crystal; space group; system; theory; ε⊥ (normal to the (11-20) plane) [%]
α-germanium nitride; -; biaxial ε∥ = +1.5%, (11-20) plane; GGA-PBEsol; -1.093
Ti2Pt3Se10; No. 164; biaxial ε∥ = -1.5%, (11-20) plane; PBE+D3(BJ); 0.817
Li2TaSbO6; No. 146; biaxial ε∥ = -1.2%, (11-20) plane; GGA-PBEsol; 0.677
RuNiGe4; No. 166; biaxial ε∥ = +3%, (11-20) plane; GGA-PBEsol; -4.324
β-silicon nitride; No. 176; biaxial ε∥ = +0.75%, (11-20) plane; GGA-PBEsol; -0.556
MgGeO3; R32; +1.6% biaxial strain in the (11-20) plane; r²SCAN; -1.104
TaWMo2Se8; No. 187; biaxial ε∥ = -1.5%, (11-20) plane; PBE+D3(BJ); 0.524
HfZr2CN2; No. 156; biaxial ε∥ = -3%, (11-20) plane; GGA-PBE; 1.905
AlMoCo6; No. 187; biaxial ε∥ = -0.8%, (11-20) plane; GGA-PBE; 0.780
Cd2SSe; P3m1; +0.75% biaxial strain in the (11-20) plane; GGA-PBEsol; -0.830
NbMoN2; No. 164; biaxial ε∥ = +2%, (11-20) plane; GGA-PBEsol; -1.503
TaSi5C6; P3m1; -1.6% biaxial strain in the (11-20) plane; r²SCAN; 0.680
ordered Ta0.2Nb0.8N; No. 187; biaxial ε∥ = -2.4%, (11-20) plane; r²SCAN; 1.520
ZrTiVN3; No. 156; biaxial ε∥ = -2%, (11-20) plane; GGA-PBEsol; 1.633
ordered Sn0.5Ge2.5N4; No. 166; biaxial ε∥ = -0.8%, (11-20) plane; r²SCAN; 0.397
In6As5Sb; No. 156; biaxial ε∥ = -3%, (11-20) plane; GGA-PBEsol; 2.467